Simulation summary

LAK run on Sc3Sb2Te [C2/m], C2/m atomic arrangement (remark: doubtful: it includes the strain energy of another functional's geometry) finished: energy difference ΔE with respect to the Immm ordered configuration = -0.306 meV atom⁻¹
vdW-DF-cx run on MgNi2O3 [C2/m] (remark: doubtful: it includes the strain energy of another functional's geometry) finished: energy difference ΔE with respect to the Immm ordered configuration = 4.634 meV atom⁻¹
DFT-LDA run on VW3O8 [Pmmn] (remark: doubtful: it includes the strain energy of another functional's geometry) finished: energy difference ΔE with respect to the Immm ordered configuration = -19.36 meV atom⁻¹